{"compound": "LaCuSn", "space_group": "P6₃/mmc", "system": "r2SCAN structure", "method": "r2SCAN + Boltzmann transport with a constant mean free path", "remark": "this method missed its lab check; the mean Hall coefficient's sign depends on the scattering that is assumed; the bands' parts of the mean Hall coefficient nearly cancel, so unequal scattering could change even its sign; so anisotropic that a polycrystal's value can lie far from the mean", "ordinary low-field Hall coefficient R_H for B ∥ a at 295 K (negative for electrons) [×10⁻¹⁰ m³/C]": -9.75, "R_H (ordinary, B → 0, B ∥ c, T = 295 K, negative if electron-like) [×10⁻¹⁰ m³/C]": -2.13, "low-field ordinary Hall constant at 295 K, averaged over field directions (positive if hole-like) [×10⁻¹⁰ m³/C]": -7.21}
{"compound": "t-phase HfO₂ (P42/nmc) with 3.12% Ba (cation-site basis) and 1.56% compensating O vacancies (O-site basis)", "system": "clamped to the polar phase's (111) plane at +1% biaxial strain, in its own lowest orientation, one quasi-random Hf31BaO63 cell", "method": "LDA", "remark": "the same calculation in r2SCAN+rVV10 missed its lab check; the tetragonal cell is distorted, and is tetragonal only on average", "average clamped static dielectric constant": 31.4, "clamped static out-of-plane κ for a fourfold axis about 55° to the film normal": 27.1, "lowest principal low-frequency permittivity at constant strain, electronic plus ionic": 26.1, "middle principal static relative permittivity at fixed strain": 27.8, "highest principal static relative permittivity at constant strain": 40.2}
{"compound": "amorphous In-Ga-Zn oxide (In:Ga:Zn = 1:3:6)", "system": "Zn atom (bonded to 4 O; 3.34 Å from the defect) at an O vacancy holding one H (charge +1; as H on metal; the missing O was bonded to 1 In, 2 Ga and 1 Zn; nearest metals Ga at 1.8 Å, Zn at 1.9 Å, In at 2.6 Å, Ga at 2.9 Å and Ga at 3.3 Å)", "method": "LAK on r2SCAN geometries", "remark": "such values missed their lab check; a learned potential made the glass; includes a lasting rearrangement of the glass", "⁶⁷Zn C_Q [MHz]": 35.7}
{"compound": "Al₃Zr", "space_group": "I4/mmm", "system": "anti-site disordering, D023 structure, long-range order parameter 0.90, where 1 is ordered and 0 random, atoms at rest, averaged over directions", "method": "r2SCAN + Kubo-Greenwood on PBEsol geometries", "remark": "not checked against measurements", "residual resistivity ρ_0 [micro-ohm cm]": 119}
{"compound": "gaseous La(SH)2", "system": "name: bis(sulfanyl)lanthanum", "method": "ωB97M-V//ωB97X-D3(BJ)", "remark": "a ground state's spin is unsure", "ΔE for anion relaxation from the neutral equilibrium structure [eV]": -0.21}
{"compound": "atomic Cl adsorbed on Al-terminated RuAl(100)", "method": "r2SCAN+rVV10//rev-vdW-DF2", "remark": "the same calculation in rev-vdW-DF2 missed its lab check on binding energies", "free energy of adsorption with harmonic vibrational contributions at 200 °C and 10 Pa [eV]": -3.25, "free energy of adsorption with harmonic vibrational contributions at 300 °C and 10 Pa [eV]": -3.05, "free energy of adsorption with harmonic vibrational contributions at 400 °C and 10 Pa [eV]": -2.86}
{"compound": "an isolated pair of neutral Si and Ta atoms", "system": "lowest electronic state found, relative to the separate atoms", "method": "scalar-relativistic r2SCAN", "remark": "not checked against measurements; lacks spin-orbit coupling, which matters here", "pair potential V(r) at r = 0.9 Å [eV]": 184.3, "pair potential V(r) at r = 1 Å [eV]": 117.0, "pair potential V(r) at r = 1.1 Å [eV]": 73.71, "pair potential V(r) at r = 1.2 Å [eV]": 46.57, "pair potential V(r) at r = 1.3 Å [eV]": 29.55, "pair potential V(r) at r = 1.4 Å [eV]": 18.68}
{"compound": "P + Nb system (two neutral atoms in free space)", "system": "lowest electronic state found, classical scattering by the repulsive part of the potential, by centre-of-mass energy", "method": "scalar-relativistic LDA", "remark": "not checked against measurements", "transport cross-section σ_tr at E = 100 eV [Å²]": 3.77, "transport cross-section σ_tr at E = 300 eV [Å²]": 2.30, "transport cross-section σ_tr at E = 1000 eV [Å²]": 1.12, "transport cross-section σ_tr at E = 3000 eV [Å²]": 0.539}
{"compound": "CHCHCC* → CCHCC* + H* on Al/Co-terminated CoAl(110)", "method": "r2SCAN+rVV10//rev-vdW-DF2", "remark": "not checked against measurements; the slab's lower magnetic state isn't used", "reaction energy with each species adsorbed separately [eV]": -0.21}
{"compound": "ordered Ge₀.₂₅Si₀.₇₅", "space_group": "P4̄m2", "system": "Ir atom occupying a Si lattice site (Ir_Si), an ordered alloy, on the 1c site with 4 Si neighbours at a mean 2.36 Å, in the growth that favours it most, with chemical potentials relative to the elements of -1.78 eV for Ir and 0 eV for Si", "method": "r2SCAN with HSE06 band edges", "remark": "not checked against measurements", "formation energy at the VBM for charge state +1 [eV]": 1.63, "formation energy at the VBM for charge state 0 [eV]": 2.14, "formation energy at the VBM for charge state -1 [eV]": 2.96, "formation energy (E_F = E_g/2) [eV]": 2.09}
{"compound": "H₂O₂ on Ir(111) precovered with 0.25 ML O in fcc sites, (2×2) cell", "system": "coverage 0.98 per nm², intact", "method": "RPBE", "remark": "not checked against measurements; at best metastable, as a reacted form is lower in r2SCAN+rVV10", "adsorption energy (negative if bound) [eV]": -0.21}
{"compound": "Ir(CH₂CHCH₂)(CO)₃ + Si₂H₆ → Ir(SiH₃)(CO)₃ + SiH₃CH₂CHCH₂ (silylation, gas phase)", "method": "PBE0-D3(BJ)//ωB97X-D3(BJ)", "remark": "not checked against measurements; DFT didn't confirm the whole path; part of the path wasn't followed, so the barrier may be higher", "H(TS) − ΣH(isolated starting reactants) at 298 K for step 2 of 2 on the singlet path [kJ mol⁻¹]": 65.8}
{"compound": "clean (110) surface of molybdenum", "system": "C atom (bonded to 2 H, C and Ga) of intact adsorbed GaEt3, coverage 0.89 per nm²", "method": "r2SCAN on r2SCAN+rVV10 geometries", "remark": "at best metastable, as a reacted form is lower", "ground-state q_Bader(C) [e]": -0.38, "Bader charge of C with the core hole (hole charge included) [e]": -1.18, "adsorbate's uptake of Bader electrons in response to core ionisation (overstates the charge transfer)": 0.59}
{"compound": "amorphous In-Ga oxide (In:Ga = 3:1)", "system": "Ga atom (bonded to 4 O at 1.82 to 1.86 Å) (the lower in coupling of 2 such), defect-free, quenched sample 4", "method": "LAK on r2SCAN geometries", "remark": "such values missed their lab check; a learned potential made the glass", "⁷¹Ga C_Q [MHz]": 9.3}
{"compound": "wurtzite GaN", "space_group": "P6₃mc", "system": "Mn atom occupying a Ga lattice site (Mn_Ga), net spin 4 μB at charge 0 and 5 μB at charge -1", "method": "DD-r2SCAN", "remark": "such barriers missed their lab check, and real ones can be far lower", "E_b,n (classical, CC diagram, q = 0 before capture) [eV]": 0.48, "electron capture barrier from Marcus theory (initial charge state 0) [eV]": 0.57, "E_b (Marcus), hole capture, q = -1 [eV]": 0.42}
{"compound": "reaction AlH(CH₃)₂* + TiCl₄* → AlH(CH₃)₂Cl* + TiCl₃* on the Al-terminated Al₃Ti(110) surface", "method": "RPBE//rev-vdW-DF2", "remark": "this method puts whole depositions too far uphill", "reaction energy with each species adsorbed separately [eV]": 0.30}
{"compound": "amorphous indium gallium zinc oxide with an atomic ratio of In:Ga:Zn = 4:2:3", "system": "In atom (neighbours O at 2.06, 2.16, 2.18 and 2.29 Å; nearest metal Zn at 3.00 Å; 2.11 Å from the defect) with the most spin in its sphere at an O vacancy (charge +1; the missing O was bonded to 3 In and 1 Zn; nearest metals Zn at 2.0 Å, In at 2.1 Å, In at 2.6 Å, In at 3.1 Å and Zn at 3.6 Å)", "method": "LAK on r2SCAN geometries", "remark": "a learned potential made the glass; it may ionize in a larger cell; this form is never the stable one in HSE06", "N_s↑ − N_s↓ in the atom's PAW sphere [electrons]": 0.091, "p-projected spin density integrated over the atomic PAW sphere [electrons]": 0.050, "d-projected spin population within the atomic PAW sphere [electrons]": 0.006}
{"compound": "β-Si₃N₄", "space_group": "P6₃/m", "system": "Mg-Mg pair (Mg_Si–Mg_Si), charge -2, C1 symmetry, local vibrational mode: the highest of 2 found about its light atoms, mostly of atoms other than the defect's Mg", "method": "HSE06 at r2SCAN's lattice", "remark": "the defect has a further local mode, which wasn't calculated; further local modes may be missing", "harmonic wavenumber ν̃ [cm⁻¹]": 1258}
{"compound": "amorphous indium gallium zinc oxide with an atomic ratio of In:Ga:Zn = 3:1:2", "system": "Zn atom (bonded to 4 O at 1.94 to 2.10 Å), defect-free, quenched sample 4", "method": "r2SCAN with semicore states", "remark": "such values missed their lab check; a learned potential made the glass", "⁶⁷Zn C_Q [MHz]": 16.3}
{"compound": "bare α-quartz SiO2(0001), closed by siloxane bridges", "system": "etch step (*O)4Si + HF(g) → (*O)3SiF + *OH (HF breaking the Si-O back bond), 1.44 nm² cell", "method": "ωB97M-V//r2SCAN+rVV10", "remark": "r2SCAN+rVV10 missed its lab check on barriers; a higher saddle may lie on the way", "activation energy from the adsorbed state [eV]": 1.76, "apparent activation barrier relative to the separated reactants [eV]": 1.53, "reverse barrier from an intermediate [eV]": 0.56}
{"compound": "CH₃CHCH₂* → CH₃CHCH* + H* on Al/Rh-terminated RhAl(110)", "method": "RPBE//rev-vdW-DF2", "energy barrier for the surface reaction from the adsorbed initial state [eV]": 0.71, "transition-state energy relative to the gas-phase reactant [eV]": 0.51}
{"compound": "Ne-graphene system (single atom, defect-free sheet, no substrate)", "method": "transition-state theory on HSE06-D3(BJ) on r2SCAN+rVV10 geometries", "remark": "not checked against measurements; bonds of the sheet break open; rough, by a factor of ten or more; no tunnelling", "log10 of the permeation rate per pore in s⁻¹ from the gas at 1 bar and 25 °C": -270.0, "log10 of the permeation rate per pore in s⁻¹ from the gas at 1 bar and 400 °C": -116.3}
{"compound": "2H-WSe2", "space_group": "P63/mmc", "system": "As on Se's site, with the pure elements as reservoirs", "method": "HSE06", "remark": "not checked against measurements", "formation energy (E_F = E_g/2) [eV]": 1.06, "ground-state defect charge for E_F − E_V = E_g/2 [e]": -1, "formation energy at the VBM for charge state 0 [eV]": 1.66, "formation energy at the VBM for charge state -1 [eV]": 1.81}
{"compound": "Ga₂O₃ with an amorphous structure", "system": "O atom (bonded to 3 Ga; 3.19 Å from the defect) at interstitial H (charge -1; as a hydroxyl; nearest metals Ga at 2.4 Å, Ga at 2.7 Å, Ga at 3.6 Å, Ga at 3.7 Å and Ga at 3.7 Å)", "method": "HSE06 on r2SCAN geometries", "remark": "such values missed their lab check; a learned potential made the glass; metals trap two of the electrons, and in HSE06 such forms are almost never as stable as charge +1", "¹⁷O quadrupolar coupling constant C_Q [MHz]": 5.37}
{"compound": "(111) face of bare copper", "system": "ordered monolayer of the phosphonic acid C12H24F3O3P (R-PO(OH)2 → RPO3H* + ½ H2, R = 12,12,12-trifluorododecyl), 4.55 molecules per nm², 1 per cell", "method": "optB88-vdW on rev-vdW-DF2 geometries", "remark": "not checked against measurements", "SAM formation energy per molecule vs the unfunctionalized surface and gas-phase precursor (negative if exothermic) [eV]": -2.87}
{"compound": "2-atom In cluster on clean W₂N(001) in the tetragonal β-Mo₂N structure type", "system": "lowest form found, unreacted with the surface", "method": "RPBE", "remark": "the same calculation in r2SCAN+rVV10 missed its lab check; the surface is metastable, as it has a lower form", "E_b = [n E_adatom/slab − E_cluster/slab − (n − 1) E_slab]/n [eV]": -0.11, "binding energy of one atom to the rest of the adsorbed cluster, relative to an isolated adatom (positive if bound) [eV]": -0.21, "E_b = (E_slab + n E_atom − E_cluster/slab)/n [eV]": 2.40}
{"compound": "the gas-phase dissociation Hf(NMe2)(OH)3 → Hf(NMe2)(OH)2 + OH", "method": "ωB97M-V//ωB97X-D3(BJ)", "remark": "not checked against measurements", "D_0 [eV]": 5.66}
{"compound": "the gas-phase dissociative ionization e⁻ + RuCpMe(CO) → RuMe(CO)⁺ + Cp + 2 e⁻", "method": "PBE0-D3(BJ)//ωB97X-D3(BJ)", "remark": "not checked against measurements", "0 K thermochemical threshold energy [eV]": 11.12}
{"compound": "an extra Cu atom in amorphous Zn2SiO4", "system": "charge +2, mean over cells", "method": "HSE06 on r2SCAN geometries", "remark": "not checked against measurements; a learned potential made the glass; a lower path may be missing", "barrier to diffuse 10 Å from its lowest-energy site [eV]": 2.29}
{"compound": "F⁺ fragment ion production via e⁻ + CH₃CF₃ → CH₃CF₂ + F⁺ + 2e⁻ in the gas phase", "system": "parent molecule: 1,1,1-trifluoroethane", "method": "r2SCAN-D4//ωB97X-D3(BJ)", "0 K thermochemical threshold energy [eV]": 22.80}
{"compound": "Si(100)-(2×1), with one H on each dimer atom", "system": "reaction Si-H* + SiH3(NSi2H6) → Si-NSi2H6* + SiH4, 1.18 nm² cell", "method": "optB88-vdW//r2SCAN+rVV10", "remark": "r2SCAN+rVV10 missed its lab check on barriers; the saddle covers only part of the step", "activation barrier from the adsorbed state [eV]": 1.69, "ΔE_TS (vs. separated reactants) [eV]": 1.11}
{"compound": "unsupported 8-cation-layer (101) slab cleaved from ferroelectric o-ZrO₂ (Pca21)", "system": "polar axis c, with 1 × (O²⁻ added on the positive face and O²⁻ taken off on the negative face) per 37 Å² cell", "method": "r2SCAN+rVV10", "remark": "not checked against measurements", "average bond length of 2-fold coordinated O at the positive polar surface [angstrom]": 2.01, "average Bader charge of 2-fold coordinated O on the positive polar surface [e]": -1.27, "average bond length of 3-fold coordinated O at the positive polar surface [angstrom]": 2.15, "average Bader charge of 3-fold coordinated O on the positive polar surface [e]": -1.33}